Calculated properties

HfO2 (Pca21), Al on Hf's site next to Si on Hf's site, charge 0, spin 1/2, about C1 symmetry, nucleus: O with 1 Si at 1.66 Å and 2 Hf at 2.19 to 2.34 Å, 2.57 Å from the atom with the most spin | HSE (remark: a lower, rearranged state exists; the electron may be partly the host's own) | ¹⁷O Fermi contact term -15.7 MHz | anisotropic ¹⁷O hyperfine coupling constant b (A∥ = a + 2b) -10.5 MHz | eQV_zz/h at the ¹⁷O nucleus -4.48 MHz | electric field gradient asymmetry parameter 0.34 | spin density integrated over the atom's Voronoi cell 0.058 electrons | s-orbital spin population in the atom's PAW sphere 0.002 electrons
ordered Hf0.5Zr0.5O2 (Pc, No. 7), C_O–Ga_Hf, polar orthorhombic phase, Hf and Zr in alternate (001) planes, charge 0, spin 1/2, on the O site with 2 Hf and 1 Zr at a mean 2.11 Å, about C1 symmetry, nucleus: O with 1 Ga at 1.95 Å and 2 Zr at 2.02 to 2.10 Å, 2.96 Å from the atom with the most spin | DD-PBE0 on HSE06 geometries (remark: this charge is never the stable one) | ¹⁷O Fermi contact term -7.86 MHz | anisotropic ¹⁷O hyperfine coupling constant b (A∥ = a + 2b) -2.69 MHz | spin density integrated over the atom's Voronoi cell 0.018 electrons
α-Al2O3, Hf_Al–Vac_Al, charge +1, spin 3/2, about C1 symmetry, nucleus: O with 3 Al at 1.89 to 1.95 Å, 3.23 Å from the atom with the most spin | HSE (remark: the ground state is unsure) | ¹⁷O Fermi contact term -17.0 MHz | anisotropic ¹⁷O hyperfine coupling constant b (A∥ = a + 2b) -40.9 MHz | eQV_zz/h at the ¹⁷O nucleus -13.2 MHz | electric field gradient asymmetry parameter 0.24 | spin density integrated over the atom's Voronoi cell 0.799 electrons | s-orbital spin population in the atom's PAW sphere 0.012 electrons
quartz (SiO2) (P3_221, No. 154), B_Si–Na_i, charge -1, spin 1/2, about C1 symmetry, nucleus: O with 2 Si at 1.60 to 1.72 Å and 1 Na at 2.16 Å, 1.72 Å from the atom with the most spin | DD-PBE0 on HSE06 geometries (remark: this charge is never the stable one) | ¹⁷O Fermi contact term -15.2 MHz | anisotropic ¹⁷O hyperfine coupling constant b (A∥ = a + 2b) -1.22 MHz | eQV_zz/h at the ¹⁷O nucleus -5.75 MHz | spin density integrated over the atom's Voronoi cell 0.010 electrons